DFT results

DD-r2SCANH with spin-orbit coupling run on monoclinic BiMg2Na3O6 in C2/m finished: calculated energy band gap = 4.97 eV
r2SCAN+rVV10 run on hexagonal Br3CsTi in P-6m2 finished: heat of formation = -1.69 eV/atom